First-principles data

| Compound | Space group | Case | Functional | Remark | CBM depth below vacuum [eV] | lab value |
|---|---|---|---|---|---|---|
| β-GaSe | P6₃/mmc, #194 | ultrathin sheet, 1 layer | r²SCAN+D3(BJ) | - | 3.61 | GaSe (phase not stated): electron affinity 3.35 eV |
| monoclinic SnPtS₄ | P2/m, #10 | ultrathin sheet, 3 layers | PBE+D3(BJ) | - | 4.87 | - |
| MgZnO₂ | - | slab cut parallel to the (110) plane, about 8 Å thick ({100} on the underlying cubic axes) | GGA-PBEsol | - | 3.32 | - |
| InGa2Al2Sb5 | R3m | (11-20) surface, 4.4 Å film | GGA-PBE | - | 3.73 | - |
| Mo₄Se₅S₃ | - | ultrathin sheet | r²SCAN | doubtful | 3.85 | - |
| Bi2O2Se | I4/mmm | (101) surface, 7.4 Å film | r²SCAN | - | 2.76 | - |
| trigonal In₂GaP₂As(11-20) slab | P3m1, #156 | 8.2 Å film | GGA-PBE | - | 3.90 | - |
| α-quartz GeO₂(0001) slab | - | 5.8 Å film | GGA-PBE | - | 6.27 | - |
| orthorhombic Al₃As₂Sb(010) slab | Imm2, #44 | 12.4 Å film | HSEsol | - | 4.22 | - |
| Al3PAsSb | Cm | (010) surface, 4.1 Å film | GGA-PBEsol | - | 3.82 | - |
| corundum-type In₂O₃(0001) slab | R-3c, #167 | 14.6 Å film | GGA-PBEsol | - | 5.17 | In2O3 (Ia-3): electron affinity 4.45 eV |
| triclinic MnS₂ | P-1, #2 | ultrathin sheet, 1 layer | GGA-PBE | - | 5.02 | - |